DFT results

LDA predicts that C10H10I2N2Pd (space group C2/m) has a computed energy gap of 1.60 eV.
MVS predicts that InBa2P2 (space group #36) (under biaxial strain of +1.5% in the (001) plane, other dimensions fixed) has a computed energy gap of 0.00 eV.
r2SCAN predicts that CuGeF4 (space group #15) has a computed energy gap of 1.14 eV.
HSE12 gives In8Al2As8BiSb (space group #6) a computed energy gap of 0.44 eV.
r2SCAN gives BiYBa (space group #139) a computed energy gap of 0.00 eV.
r2SCAN predicts that Ta2Mo5Co (space group Pmmm) has a computed energy gap of 0.00 eV.
PBEsol+D3(BJ) gives Ga5Al3TeSe7 (space group P3m1) a computed energy gap of 0.51 eV.
r2SCAN predicts that Zr2Hf2Se7Te (space group #8) (under 6 GPa) has a computed energy gap of 0.00 eV.